Compound & Case & Method & Mean Z* of Hf [e] & Mean Z* of Zr [e] & Mean Z* of O [e] \\
\hline
tetragonal polymorph of Hf0.5Zr0.5O2 (P42/nmc) & epitaxially strained to the (001) plane of the polar phase at +1% biaxial strain, in its own lowest-energy orientation, single Hf16Zr16O64 SQS & r2SCAN+rVV10 & 5.29 & 5.36 & -2.66 \\